We ran r²SCAN+rVV10 on the reaction Zr(NMe2)4 → Zr(NMe2)3* + NMe2* (dissociative adsorption) on TiO2(101) (anatase), bare (lateral cell size 1.16 nm²) (remark: this method missed its lab check on barriers; a higher saddle may lie on the way; crowded by its periodic images; the saddle covers only a later part of the step) and found that its activation barrier (from the adsorbed state) is 0.74 eV, its transition-state energy (relative to the separated reactants) is -3.06 eV and its overall barrier (largest rise from any state to a later one) is 0.74 eV.
When an O atom (bonded to 1 In and 3 Zn at 1.92 to 2.22 Å) in amorphous In-Zn mixed oxide with a molar In-to-Zn ratio of 1:2 (defect-free, melt-quenched sample 6) is calculated with HSE06 on r²SCAN geometries (remark: such values missed their lab check; a learned potential made the glass), the quadrupole coupling C_Q of ¹⁷O is -2.08 MHz.